| crystal | system | theory | remark | core-level Al 2p3/2 binding energy (from the vacuum level of the adsorbate-free surface, calibrated to one measured line) [eV] |
|---|---|---|---|---|
| clean m-HfO$_{2}$(001) | Al atom (bonded to O and 2 C, and to O of the surface) of intact adsorbed AlMe2(OiPr), θ = 0.95 nm⁻² | r2SCAN ΔSCF on r2SCAN+rVV10 geometries | its lab check passed, but had no case like this; the surface is metastable, as it has a lower form; its calibration, in a metal, may not carry over; at best metastable, as a reacted form is lower; a bond of the surface opens | 78.45 |